{"formula": "trigonal YOF", "case": "Rh_{Y} defect", "xc": "G0W0 from r²SCAN + r²SCAN relaxation energies", "remark": "less sure for a partly filled d or f shell; the carriers may be the host's own; a charge may not be stable; the host's gap may be too narrow; not converged with the cell's size; not checked against measurements", "charge-state transition level (2-/3-) referenced to the VBM [eV]": 6.36}
{"formula": "clean MgO(100)", "case": "surface Mg atom (bonded to 5 O, and to O of the adsorbate; 0.1 Å above the adsorbate-free surface's top heavy atom) beside intact adsorbed hexafluoroacetylacetone (enol), adsorbed at an areal density of 0.71/nm²", "xc": "r²SCAN+rVV10", "remark": "at best metastable, as a reacted form is lower; a bond of the surface opens", "minimum bond distance r_min(Mg–O) [Å]": 2.00, "distance from Mg to its farthest bonded O neighbor [Å]": 2.33, "Mg–O bond length to the adsorbate [Å]": 2.08}